DFT (PBE) run on tetragonal Er2InNi2 [P4/mbm] finished: ΔH_f = -0.53 eV/atom
PBE+D3+SOC run on tetragonal Cd4S4SeSn [I-4m2] (remark: doubtful: it includes the strain energy of another functional's geometry) finished: ΔH_f = -0.58 eV/atom
DFT (r2SCAN) run on Ti2Nb3VN6 [Cm] (remark: doubtful: it includes the strain energy of another functional's geometry) finished: ΔH_f = -1.37 eV/atom
MACE-MPA-0 (machine-learned potential) run on Al3P5N8 [Pmm2] (remark: doubtful: it includes the strain energy of another functional's geometry) finished: ΔH_f = 0.03 eV/atom
DFT (PBEsol) run on monoclinic GaInN6Sc4 [Cm] finished: ΔH_f = -1.35 eV/atom
revTPSS run on tetragonal Ca3Ge8La [P-4m2] (remark: doubtful: it includes the strain energy of another functional's geometry) finished: ΔH_f = -0.56 eV/atom
DFT (r2SCAN) run on 2H-SiC [P63mc], started as wurtzite (remark: doubtful: it includes the strain energy of another functional's geometry) finished: ΔH_f = -0.36 eV/atom; vs lab value: SiC (phase not stated): formation enthalpy = -65.3 kJ/mol, or -0.338 eV/atom (298 K, marked uncertain)
rVV10 run on monoclinic Ga4SeTe5 [Cm] finished: ΔH_f = -0.16 eV/atom
DFT (PBEsol) run on Hf3W3Al2C4 [P3m1] finished: ΔH_f = -0.38 eV/atom
DFT (PBE) run on orthorhombic HfO4V [Cmmm] finished: ΔH_f = -2.87 eV/atom
MACE-MPA-0 (machine-learned potential) run on hexagonal Fe4S2SeTe [P-6m2] finished: ΔH_f = -0.05 eV/atom
DFT (PBE) run on Be15Hf6Co8 [Fm-3m] finished: ΔH_f = -0.34 eV/atom
SevenNet-0+D3(BJ) (machine-learned potential) run on tetragonal CdHg4Se5 [I-4m2] finished: ΔH_f = -0.26 eV/atom
PET-MAD-S 1.6 (machine-learned potential) run on trigonal Cd3P2 [P-3m1] finished: ΔH_f = -0.06 eV/atom; vs lab value: Cd3P2 (P42/nmc): formation enthalpy = -27.4 kcal/mol, or -0.238 eV/atom (298 K)
optB88-vdW run on Sr3SnTi2O9 [P4/mmm] (remark: doubtful: it includes the strain energy of another functional's geometry) finished: ΔH_f = -3.16 eV/atom
DFT (PBEsol) run on Ba2LaNbO6 [P4/mmm] finished: ΔH_f = -2.88 eV/atom
WC run on CsCl-type CoSi [Pm-3m] (remark: doubtful: it includes the strain energy of another functional's geometry) finished: ΔH_f = -0.48 eV/atom; vs lab value: CoSi (FeSi type, P213): formation enthalpy = -24 kcal/mol
PET-MAD-S 1.6 (machine-learned potential) run on GeSi2 [Cm] finished: ΔH_f = 0.00 eV/atom
DFT (PBEsol) run on tetragonal BiHf2KO6 [I-42m] finished: ΔH_f = -2.76 eV/atom
DFT (r2SCAN) run on cubic AgAu2Sn [F-43m] (remark: doubtful: it includes the strain energy of another functional's geometry) finished: ΔH_f = 0.03 eV/atom
PBE+D3(BJ) run on trigonal MgS2Te2Zn3 [P3m1] finished: ΔH_f = -0.67 eV/atom
revPBE run on tetragonal O4ScTa [P-4m2] (remark: doubtful: it includes the strain energy of another functional's geometry) finished: ΔH_f = -2.83 eV/atom
DFT (PBE) run on hexagonal AlCr4N3 [P63/mmc] (remark: doubtful: it includes the strain energy of another functional's geometry) finished: ΔH_f = -0.33 eV/atom
rVV10 run on orthorhombic CoSiW [Pnma] finished: ΔH_f = -0.32 eV/atom
DFT (LDA) run on trigonal Ba3O9SrTa2 [P-3m1] (remark: doubtful: it includes the strain energy of another functional's geometry) finished: ΔH_f = -3.34 eV/atom
DFT (LDA) run on TaGe2Sb [P3m1] (remark: doubtful: it includes the strain energy of another functional's geometry) finished: ΔH_f = 0.35 eV/atom
DFT (PBE) run on Sn7Si [P-43m] finished: ΔH_f = 0.06 eV/atom
rev-vdW-DF2 run on orthorhombic B7GaP8 [Pmm2] finished: ΔH_f = 0.14 eV/atom
PET-OMat-S (machine-learned potential) run on tetragonal PbSe5Zn4 [I4/mmm] finished: ΔH_f = -0.35 eV/atom
DFT (LDA) run on orthorhombic Br4InLi [Cmmm] finished: ΔH_f = -1.33 eV/atom
PBE+U run on Ba3VCr2O9 [P63/mmc] finished: ΔH_f = -2.72 eV/atom
r²SCAN+rVV10 run on monoclinic NbPtSe2Te2 [P2/m] (remark: doubtful: it includes the strain energy of another functional's geometry) finished: ΔH_f = -0.44 eV/atom